DFT results

Ti2TaC in P63/mmc, at 10 GPa; r2SCAN+SOC; volume 13.6 Å³ per atom